Computed values

initially bare Mo(110), then modified (added H: 7.2 per nm²), recoil ejection of H from the surface, kick along the outward normal to the H atom, which has 3 H-Mo bonds to the surface and is outermost, 0.84 nm² cell at 0 K by DFT-r2SCAN → mean d_H-Mo to the surface prior to the kick 2.00 Å, initial Bader charge of the H recoil atom -0.43 e, pre-recoil average Bader net charge of the molybdenum atoms bonded to it 0.21 e